First-principles data

1. InGa7N8 in No. 8, vanadium on the gallium site, 4b position, fractional coordinates 0.25, 0.25, 0.5: r²SCAN with HSE06 band edges (remark: further charges may be stable) emission linewidth at room temperature for electron capture by the +2 charge state 0.51 eV
2. orthorhombic perovskite ScAlO3, chromium on the scandium site (Cr_Sc): r²SCAN with HSE06 band edges emission linewidth at room temperature for hole capture by the -1 charge state 0.72 eV
3. chalcopyrite CuGaTe2 in No. 122, copper interstitial (Cu_i): r²SCAN+rVV10 with HSE06 band edges emission linewidth at room temperature for hole capture by the 0 charge state 0.29 eV
4. Ca2Pt3O8 in No. 166, yttrium on the calcium site (Y_Ca): r²SCAN with HSE06 band edges (remark: further charges may be stable) emission linewidth at room temperature for hole capture by the 0 charge state 0.58 eV
5. LiGeBO4 in No. 82, fluorine on the oxygen site (F_O): r²SCAN with HSE06 band edges (remark: further charges may be stable) emission linewidth at room temperature for hole capture by the -1 charge state 0.83 eV
6. rutile MgF2, interstitial copper atom (Cu_i): HSE06 emission linewidth at room temperature for electron capture by the +2 charge state 0.95 eV
7. Sc2(CN2)3 in No. 167, scandium interstitial (Sc_i): r²SCAN with HSE06 band edges (remark: further charges may be stable) emission linewidth at room temperature for hole capture by the +2 charge state 0.54 eV
8. orthorhombic FeSi2, gallium on the silicon site (Ga_Si), 16g site at (0.13, 0.23, 0.45): r²SCAN with HSE06 band edges emission linewidth at room temperature for electron capture by the 0 charge state 0.28 eV
9. Sr4Cu2O7 in P21/c, O vacancy, site 4e at 0.0 0.51 0.77: r²SCAN with HSE06 band edges (remark: further charges may be stable) emission linewidth at room temperature for hole capture by the 0 charge state 0.32 eV
10. orthorhombic Ba2SiO4 in No. 62, nitrogen on the oxygen site (N_O), Wyckoff site 4c, atomic coordinates 0.49, 0.25, 0.58: r²SCAN with HSE06 band edges emission linewidth at room temperature for electron capture by the 0 charge state 0.70 eV
11. InNbO4 in No. 12, indium on the niobium site (In_Nb): r²SCAN with HSE06 band edges (remark: further charges may be stable) emission linewidth at room temperature for electron capture by the -1 charge state 0.66 eV
12. monoclinic AlNbO4 in C2/m, F on O's site, site 4i at 0.37 0 0.81: r²SCAN with HSE06 band edges (remark: further charges may be stable) emission linewidth at room temperature for hole capture by the 0 charge state 0.70 eV